DFT-LDA predicts that Ge3C (P-3m1) has a density of states within about 0.4 eV of the Fermi level of 0.149 states/eV per atom. rev-vdW-DF2 gives MnP-type PtGe (Pnma) a density of states within about 0.4 eV of the Fermi level of 0.271 states/eV per atom.